[r²SCAN] PtNi4Co2Mn in Fmm2, orthorhombic: near-Fermi-level density of states (DOS, window half-width ≈ 0.4 eV) = 0.757 states/eV per atom, spin polarisation near the Fermi level = -59.37 %, largest on-site spin moment = 3.692 μ_B, energy of mixing ΔE_mix (reference states: MnCo2Ni5 and MnCo2Pt5, both in space group Fmm2) = -13.78 meV per atom
[mBEEF] Co3Fe2 in I4/mmm, tetragonal: near-Fermi-level density of states (DOS, window half-width ≈ 0.4 eV) = 0.416 states/eV per atom, spin polarisation near the Fermi level = -33.98 %, largest on-site spin moment = 2.886 μ_B
[HSEsol] L12 InPt3, Y-on-In substitution, 25% Y-doped: near-Fermi-level density of states (DOS, window half-width ≈ 0.4 eV) = 0.535 states/eV per atom
[r²SCAN] MnCo2Sn in Fm-3m, Na substituting for Sn, 1 in 8: near-Fermi-level density of states (DOS, window half-width ≈ 0.4 eV) = 0.756 states/eV per atom, spin polarisation near the Fermi level = -19.34 %, total spin magnetic moment of the cell = 41.08 μ_B, largest on-site spin moment = 3.430 μ_B
[HSE] InPdSr in Pnma, orthorhombic, Pt-on-Pd substitution, 1 out of 8: near-Fermi-level density of states (DOS, window half-width ≈ 0.4 eV) = 0.438 states/eV per atom
[r2SCAN+rVV10] 1T-ZrTe2 in P-3m1, trigonal, Li-on-Zr substitution, 1 out of 9: near-Fermi-level density of states (DOS, window half-width ≈ 0.4 eV) = 0.317 states/eV per atom
[HSE] Ti4GaC2S in P-6m2, neutral S vacancy, 32-atom cell: near-Fermi-level density of states (DOS, window half-width ≈ 0.4 eV) = 0.263 states/eV per atom
[TM] TaWMo2Se8 in Cm, Sb substituting for Mo (site 1 of 2), 1 in 4: near-Fermi-level density of states (DOS, window half-width ≈ 0.4 eV) = 0.416 states/eV per atom
[HSE] Cr3Si-type Mo3Si, vanadium-on-Si substitution, 1 out of 8: near-Fermi-level density of states (DOS, window half-width ≈ 0.4 eV) = 0.445 states/eV per atom
[GGA-PBEsol] FeSr3N3 in P63/m, hexagonal, Bi-on-Sr substitution, 1 out of 12: near-Fermi-level density of states (DOS, window half-width ≈ 0.4 eV) = 0.278 states/eV per atom, spin polarisation near the Fermi level = -21.99 %, total spin magnetic moment of the cell = 0.932 μ_B, largest on-site spin moment = 1.436 μ_B
[GGA-PBEsol] Ba2Au4AlGe3 in P-4m2, neutral Ge-on-Au antisite (site 3 of 3), 30-atom cell: near-Fermi-level density of states (DOS, window half-width ≈ 0.4 eV) = 0.422 states/eV per atom
[r2SCAN+D3(BJ)] Nb2W2S7Te in P3m1: near-Fermi-level density of states (DOS, window half-width ≈ 0.4 eV) = 0.428 states/eV per atom
[SG4] Nb4AlC2As in P-6m2: near-Fermi-level density of states (DOS, window half-width ≈ 0.4 eV) = 0.367 states/eV per atom
[GGA-PBEsol] YMnNi4 in F-43m, La substituting for Y, 1 in 4: near-Fermi-level density of states (DOS, window half-width ≈ 0.4 eV) = 0.836 states/eV per atom, spin polarisation near the Fermi level = -33.36 %, total spin magnetic moment of the cell = 21.77 μ_B, largest on-site spin moment = 3.846 μ_B
[r²SCAN] AuPt3Sr2As4 in P-4m2, tetragonal: near-Fermi-level density of states (DOS, window half-width ≈ 0.4 eV) = 0.368 states/eV per atom
[r2SCAN+SOC] NbZnF6 in P312, trigonal, neutral vacant F site, supercell size: 24 atoms: near-Fermi-level density of states (DOS, window half-width ≈ 0.4 eV) = 0.692 states/eV per atom
[DFT-LDA] Ti8C3N4 in C2/m, monoclinic: near-Fermi-level density of states (DOS, window half-width ≈ 0.4 eV) = 0.348 states/eV per atom
[r²SCAN] Cu3Ni5 in R-3m, rhombohedral, neutral Cu antisite on the Ni site (site 2 of 3), supercell size: 32 atoms: near-Fermi-level density of states (DOS, window half-width ≈ 0.4 eV) = 0.928 states/eV per atom, spin polarisation near the Fermi level = -57.41 %, total spin magnetic moment of the cell = 9.127 μ_B, largest on-site spin moment = 0.566 μ_B
[GGA-PBEsol] RhMn2Se4 in P1, triclinic: near-Fermi-level density of states (DOS, window half-width ≈ 0.4 eV) = 0.614 states/eV per atom, spin polarisation near the Fermi level = 11.99 %, largest on-site spin moment = 3.128 μ_B
[HSEsol] Ru2Ti3 in P4/mmm, tetragonal, neutral Ti antisite on the Ru site (site 2 of 2), supercell size: 40 atoms: near-Fermi-level density of states (DOS, window half-width ≈ 0.4 eV) = 0.465 states/eV per atom
[vdW-DF-cx] W2Nb2Se7Te in P1, triclinic, As-on-Se substitution (site 3 of 7), 1 out of 14: near-Fermi-level density of states (DOS, window half-width ≈ 0.4 eV) = 0.533 states/eV per atom
[SG4] NiCu3Te4 in P-43m, cubic, I-on-Te substitution, 1 out of 16: near-Fermi-level density of states (DOS, window half-width ≈ 0.4 eV) = 0.691 states/eV per atom
[SOGGA11] WV5Ta4C5 in P3m1, trigonal, Zr-on-Ta substitution (site 2 of 4), 8.33% Zr-doped: near-Fermi-level density of states (DOS, window half-width ≈ 0.4 eV) = 0.520 states/eV per atom
[optPBE-vdW] Zn3AuMg2 in R-3m, rhombohedral, Cd-on-Mg substitution, 1 out of 8: near-Fermi-level density of states (DOS, window half-width ≈ 0.4 eV) = 0.247 states/eV per atom
[WC] AuRh2Mg8 in P-1, triclinic, neutral H interstitial defect, supercell size: 33 atoms: near-Fermi-level density of states (DOS, window half-width ≈ 0.4 eV) = 0.338 states/eV per atom
[r2SCAN+SOC] Zn9Sc2Ca in C2/m, monoclinic: near-Fermi-level density of states (DOS, window half-width ≈ 0.4 eV) = 0.526 states/eV per atom
[GGA-PBEsol] Fe3MgC in R-3m, rhombohedral, O-on-C substitution, 1 out of 7: near-Fermi-level density of states (DOS, window half-width ≈ 0.4 eV) = 0.905 states/eV per atom, spin polarisation near the Fermi level = -38.28 %, total spin magnetic moment of the cell = 29.48 μ_B, largest on-site spin moment = 1.492 μ_B
[r²SCAN] In5Pt11 in P2/m, monoclinic, neutral Pt antisite on the In site (next to 12 Pt), supercell size: 32 atoms: near-Fermi-level density of states (DOS, window half-width ≈ 0.4 eV) = 0.574 states/eV per atom
[r²SCAN] Ti2Se3 in P21/m, monoclinic, neutral vacant Se site (3-fold site), supercell size: 30 atoms: near-Fermi-level density of states (DOS, window half-width ≈ 0.4 eV) = 0.789 states/eV per atom
[r²SCAN] Pd5Ba2B4 in C2/m, monoclinic: near-Fermi-level density of states (DOS, window half-width ≈ 0.4 eV) = 0.261 states/eV per atom
[rev-vdW-DF2] Al4MgLi3 in P-4m2, tetragonal, Cd-on-Li substitution (14-fold site), 1 out of 12: near-Fermi-level density of states (DOS, window half-width ≈ 0.4 eV) = 0.314 states/eV per atom
[HSE] SrFe2PAs in I4mm, Pb substituting for As, 1 in 5: near-Fermi-level density of states (DOS, window half-width ≈ 0.4 eV) = 0.302 states/eV per atom